DFT results

When substitutional Re on the Os site in cubic AlOs in Pm-3m is calculated with PBEsol on r2SCAN geometries (remark: not checked against measurements), the solution energy of Re relative to bulk Re and bulk Os is 0.70 eV.

We ran r2SCAN+rVV10 on the band of the C-H stretch of CH3 bonded to N (mixed with the symmetric C-H stretch of CH3 bonded to N; the lower in wavenumber of 2 such; one mode per cell) at the reacting site after the step Hf-O-H* + Zr(NMe2)4 → Hf-O-Zr(NMe2)3* + HNMe2 (earlier: HfCl4 binds at O-H and loses Cl as HCl, then H2O replaces the grafted group's Cl with OH, releasing HCl (three times)) on α-cristobalite SiO2(101) with 4.9 single silanols per nm² (1.6 nm² cell) (remark: such values missed their lab check in r2SCAN+rVV10; the product may have lower forms) and found that its harmonic frequency ω is 2935 1/cm, its anharmonic wavenumber estimated from a Morse potential is 2804 1/cm and its harmonic wavenumber with deuterium substituted for hydrogen is 2116 1/cm.

When the reaction Si-Si + H2S → Si-SH + H-Si of one molecule with one Si-Si bond in a-SiC:H with 42 at.% H (modeled as Si40C44H60) (final (product) state at a representative Si–Si bond (2.47 Å), attacked Si environment 3 C + 1 Si, leaving Si environment 3 C + 1 Si at 101°, 110° and 119° to the bond) is calculated with r2SCAN+rVV10 (remark: the glass is a bond-switching model), the interatomic distance between the attacked and leaving silicon atoms is 3.60 Å, the Si(attacked)–S(molecule) distance is 2.14 Å, the separation of the migrating hydrogen from the molecule-derived sulfur is 2.20 Å and the internuclear distance r from the migrating H to the leaving-group Si is 1.47 Å.

We ran ωB97M-V/SMD//B3LYP-D4 with no outer waters on [WO2F(OH)3]3- (solvent: water) (distorted O_h, 2S+1 = 2) and found that its net atomic charge of tungsten from intrinsic atomic orbitals is 1.82 e, its intrinsic atomic orbital (IAO) partial charge of the F ligand is -0.75 e, its avg. O(oxo) IAO charge is -1.04 e, its mean IAO fragment charge per hydroxido ligand is -0.67 e, its max q_IAO(H) is 0.360 e and its spin population at the W center is 0.85.

When HCHO on the θ-CuAl2(101) surface terminated by Al and Cu is calculated with detailed balance with unit sticking on optB88-vdW//rev-vdW-DF2 (remark: the same calculation in rev-vdW-DF2 missed its lab check on binding energies), the log₁₀ of the desorption rate coefficient in s⁻¹ at 200 °C is 0.3, the log₁₀ of the desorption rate coefficient in s⁻¹ at 300 °C is 3.2 and the log₁₀ of the desorption rate coefficient in s⁻¹ at 400 °C is 5.2.

We ran r2SCAN on Be on B's site next to C on As's site in cubic BAs in F-43m (in its lowest form at each charge) (remark: not checked against measurements) and found that its lowest diagonal component of the elastic dipole tensor in its principal axes, for charge state -1 and a Fermi level at the valence band edge (positive if it swells the crystal) is -10.7 eV, its middle eigenvalue of the elastic dipole tensor, charge state -1, E_F at the valence band maximum (positive for lattice expansion) is -8.6 eV and its largest principal value of the elastic dipole tensor in charge state -1 with the Fermi level at the VBM (positive for lattice expansion) is -8.6 eV.

We ran RPBE on rescaled r2SCAN geometries on a free-standing 2.91 nm thick (10-10) film of Cu2Al3 in P-3m1 (25 atomic layers, both faces Al-terminated) (remark: this method missed its lab check on elements' work functions) and found that its Φ is 4.30 eV.

When an O atom (neighbours Zn at 1.97 Å (which has 4 O), In at 2.10 Å (5 O), In at 2.20 Å (6 O)) in amorphous In-Ga-Zn oxide (In:Ga:Zn = 3:1:1) (defect-free, quenched sample 5, 1 eV broadening, energy scale calibrated to ZnO's measured peak) is calculated with LAK with a full core hole on r2SCAN geometries (remark: not checked against measurements; a learned potential made the glass), the σ_peak (O K-edge absorption, 1st of 2 peaks) is 1.02 Mb and the O K-edge XAS intensity at the top of peak 2 of 2 (as a cross section) is 0.71 Mb.